SevenNet-l3i5 (machine-learned potential) gives tetragonal K2 Na1 Nb1 O4 (I-4) a bulk modulus B of 37 GPa.